Simulation summary

| compound | space group | system | method | remark | result |
|---|---|---|---|---|---|
| Na2Li2NpO5 | Cm | Pb_Na (site 1 of 2), 1 in every 8 substituted | HSE06 | - | calculated energy separation between the highest filled and lowest empty states 1.314 eV; total spin moment per cell 5 μ_B; maximum site-projected spin moment 1.693 μ_B |
| Zr5Cu2Al | I4/mmm | (1 0 0) surface plane, 4.3 Å thick film | PBEsol | - | electronic DOS in a window of about ±0.2 eV centered on the Fermi energy 1.122 states/eV per atom |
| FeCoPdNi | P4mm | Co_Pd^0, 32-atom supercell | PBEsol | - | electronic DOS in a window of about ±0.4 eV centered on the Fermi energy 1.036 states/eV per atom; electron spin polarization in an energy window around EF -66.26 %; total spin moment per cell 46.01 μ_B; maximum site-projected spin moment 2.794 μ_B |
| ScInGaAlAs4 | Pm | - | LDA | - | atomic volume 24.7 Å³ per atom |
| Au7Cd3 | C2/m | - | vdW-DF | - | electronic DOS in a window of about ±0.4 eV centered on the Fermi energy 0.273 states/eV per atom |
| Zr3Nb2Sn3 | P63/mcm | - | r2SCAN | - | cell parameter a 8.376 Å; length of lattice vector c 5.618 Å |
| NiSnSb | R-3m | (0001) surface plane, 21.1 Å thick film | r2SCAN | - | surface energy per unit area 0.39 J m⁻² |
| lead(IV) oxide (PbO2) | Pnma | Re_Pb, 1 in every 8 substituted | r2SCAN | - | electronic DOS in a window of about ±0.4 eV centered on the Fermi energy 0.086 states/eV per atom |
| CoNi2 | Immm | - | PBEsol | - | Hill-averaged Poisson ratio 0.280; isotropic aggregate VP 6.516 km/s; polycrystalline shear wave velocity 3.604 km/s; Debye temperature ΘD from the average sound velocity 548.0 K |
| MgScS2 | R-3m | (11-20) surface plane, 9.0 Å thick film | r2SCAN | - | mean NN distance 2.529 Å; extent of the slab's atomic coordinates along the surface normal 7.332 Å; minimum interatomic distance 2.487 Å |
| Ti3SiO8 | Pm | substitutional vanadium on the Ti site (site 3 of 3), 1 in every 6 substituted | HSE06 | - | calculated maximum gap around the Fermi energy 2.969 eV; calculated energy separation between the highest filled and lowest empty states 2.969 eV; total spin moment per cell 1 μ_B; maximum site-projected spin moment 0.784 μ_B |
| V2Ru3In | P4/mmm | - | r2SCAN | - | electronic DOS in a window of about ±0.4 eV centered on the Fermi energy 0.906 states/eV per atom |
| N5S5Cl | C2/c | As_N (site 1 of 3), 1 in every 20 substituted | r²SCAN0 | - | calculated maximum gap around the Fermi energy 2.826 eV; calculated energy separation between the highest filled and lowest empty states 2.826 eV |
| huntite-type LaFe3B4O12 | - | S_O (site 3 of 3), with 8.33% sulfur | PBEsol | not the ground state | total spin moment per cell 15 μ_B; maximum site-projected spin moment 3.907 μ_B |
| Al3In5P8 | C2/m | - | PET-OMat-S (machine-learned potential) | - | incompressibility 65 GPa |
| VAlF5 | Immm | (0 0 1) surface plane, 7.6 Å thick film | HSE06 | - | maximum site-projected spin moment 2.380 μ_B |
| Ag9Ge2O8I | C2/m | N_O (site 3 of 3), 1 in every 16 substituted | r2SCAN | - | cell parameter a 17.47 Å; length of lattice vector b 6.904 Å; length of lattice vector c 5.721 Å; average distance from the impurity site to its closest neighbour 1.817 Å; ΔV_atom/V_atom 0.125 % |
| Hf2TiO6 | P42/mnm | (0 0 1) surface plane, 18.7 Å thick film | PBEsol | - | electron affinity χ 2.17 eV |
| Zr3TiSe8 | R-3m | 2D form, layer number N = 1 | HISS | - | calculated minimum direct band gap 1.133 eV |
| InAl3PAs3 | R3m | (11-20) surface, 10.1 Å film | HISS | - | calculated energy band gap 1.81 eV |
| cadmium(II) oxide (CdO) | Fm-3m | As_O, 1 in every 16 substituted | r2SCAN | - | cell parameter a 4.775 Å; average distance from the dopant site to its 6 nearest neighbors 2.564 Å; ΔV_atom/V_atom 4.462 % |
| CaMnCl6 | C2 | 2D form, 2 monolayers | r²SCAN+rVV10 | - | cleaving energy 0.18 J m⁻² |
| Cs3K3Te2SSe3 | R3 | - | r2SCAN | - | formation enthalpy -1.09 eV atom⁻¹ |
| NbPdSi | P-62m | (10-10) surface plane, 9.2 Å thick film | r²SCAN+rVV10 | - | workfunction 4.44 eV |